Computed values

formula & space group & system & theory & result \\
\hline
monoclinic Cl2MnZn & #12 & in the MnHgCl2 lattice & HISS & net magnetic moment μ 0.00 μ_B/atom \\
Sr2Sb2O7 & Imma & -0.8% biaxial strain in the (001) plane & r²SCAN+D4 & average high-frequency dielectric constant 3.673; mean long-wavelength refractive index 1.917 \\
monoclinic ordered Hf0.5Ti0.5Se2 & #10 & under 2 GPa & vdW-DF2 & atomic volume 24.9 Å³ per atom \\
orthorhombic Ga2N3Sc & #71 & in the ScIn2N3 lattice & r2SCAN & calculated bandgap energy 0.65 eV \\